First-principles data

Task: estimate the r2SCAN+rVV10 result for Cd3In in Pm-3m.
Answer: a-axis plasma frequency 9.67 eV, ħω_p,b 9.67 eV, plasma frequency for light polarized along c 9.67 eV and largest principal plasma frequency 9.67 eV

Task: estimate the r2SCAN+rVV10 result for Hf2B3 in Cmcm.
Answer: a-axis plasma frequency 3.81 eV, ħω_p,b 3.88 eV, plasma frequency for light polarized along c 5.13 eV and largest principal plasma frequency 5.13 eV

Q: What does r2SCAN+rVV10 give for Sc4Se3S2 in R-3m?
A: The a-axis plasma frequency is 2.73 eV, the ħω_p,b is 2.73 eV, the plasma frequency for light polarized along c is 1.03 eV and the largest principal plasma frequency is 2.73 eV.

Task: estimate the r2SCAN+rVV10 result for Y2AsTe in R-3m.
Answer: a-axis plasma frequency 4.41 eV, ħω_p,b 4.41 eV, plasma frequency for light polarized along c 3.13 eV and largest principal plasma frequency 4.41 eV